an interfacial As dangling bond (two Ga and one As back-bond) in Al2O3 on As-terminated GaAs(001) (1.2 Å into the GaAs from interface 1, the upper As-terminated (001) face of GaAs against Al2O3, total charge 0, reaction: among the atoms of As• + HCl, a step that breaks Cl-H and forms As-H) was studied in DFT (r2SCAN) (remark: one path at one site in one model; not checked against measurements), where its energy of the initial state relative to the neutral passivated site alone and a free H atom equals -1.28 eV and its energy of the final state relative to the neutral passivated site alone and a free H atom equals -3.05 eV.